Calculated properties

Calculations on magnesium-doped tetragonal HfO₂ (space group P42/nmc) with Mg on 6.25% of its cation sites and compensating vacancies on 3.12% of its O sites (coherent with the (111) plane of the polar phase at -2% biaxial strain, in its own most stable orientation, one SQS supercell (Hf₃₀Mg₂O₆₂)) with r2SCAN (remark: not checked against measurements; the tetragonal cell is distorted, and is tetragonal only on average) yield a shortest lattice parameter of the pseudocubic cell of 5.084 angstrom, an intermediate-length cell edge in the pseudocubic setting of 5.100 angstrom and a pseudocubic long-axis length of 5.268 angstrom.